DFT-PBEsol gives SrIn₅ (Cmmm) (remark: without LO-TO splitting) a highest Γ-point phonon frequency of 131 cm^-1.
PBEsol+DMFT predicts that RhCo₄Ga₅ (P4/mmm) has a highest long-lived on-site d-electron moment in the paramagnetic (PM) phase of 0.249 Bohr magnetons and a largest instantaneous d-shell moment m_inst of 1.386 Bohr magnetons.
DFT-r2SCAN predicts that the point defect v_Mo⁰ in Mo₂Ru₄CuAl (R-3m) (32-atom cell, from the pure elements) has a formation enthalpy of 3.29 eV.
r2SCAN+SOC gives TaSnSe₂ (P-6m2) a ΔH_f of -0.67 eV per atom.
DFT-r2SCAN predicts that the point defect Cd_Ga in ScRu₂Ga₂ (P4/mbm) (1 in 12) has a DOS near E_F (about ±0.4 eV) of 0.387 states/eV per atom.
WC predicts that the (101) surface plane of HfPd₄Zn₅ (P4/mmm) (12.1 Å film) has a DOS near E_F (about ±0.2 eV) of 0.429 states/eV per atom.
DFT-r2SCAN gives ZrNi₂Si (P6₃/mmc) a DOS near E_F (about ±0.2 eV) of 0.699 states/eV per atom.
DFT-HSE06 gives the point defect Cu_Pt in ZrPt₂Ag (I4/mmm) (1 in 16) a DOS near E_F (about ±0.4 eV) of 0.301 states/eV per atom.
DFT-HSE06 predicts that the (101) surface of Ru2ZnAl3 (P4/mmm) (5.8 Å film) has a DOS near E_F (about ±0.2 eV) of 0.397 states/eV per atom.
DFT-PBEsol gives the (001) surface plane of CaNi₄Ge₆ (I-42m) (4.4 Å film) (remark: doubtful) a DOS near E_F (about ±0.2 eV) of 0.551 states/eV per atom.
r2SCAN+rVV10 predicts that the (001) surface plane of Co₃Si (Cmcm) (10.9 Å film) (remark: doubtful) has a degree of spin polarisation around E_F of -34.99 %.
r2SCAN+D3(BJ) predicts that a two-dimensional structure of Hf₂ZrSe₄Te₂ (Cm) (2 layers) has an ionization potential (IP) of 5.14 eV.
TM gives the (100) surface plane of NiAgCu₂ (I4/mmm) (3.7 Å film) (remark: doubtful) an E_vac − E_F of 4.55 eV.
MEAM (force field) predicts that Pt7Cu5 (C2/m) has an arithmetic mean of the Voigt and Reuss shear moduli of 47.33 GPa, a Young's modulus E in the Hill approximation of 131.9 GPa, a ν_H of 0.394, a polycrystalline longitudinal sound velocity of 4.021 km s⁻¹, a v_t (polycrystal) of 1.681 km s⁻¹ and a Θ_D (elastic) of 235.4 K.
DFT-PBEsol predicts that ordered Cs₀.₅Rb₃.₅AsI (Pm) has a volume per atom of 51.1 Å³ per atom.
DFT-HSE06 predicts that Mg substituting for Na (site 1 of 2) in NaSe2 (I-42d) (1 in 16) (remark: doubtful: the k-mesh, or the interpolation on it, may be too coarse) has a calculated widest DOS gap near the Fermi level E_F of 1.285 eV.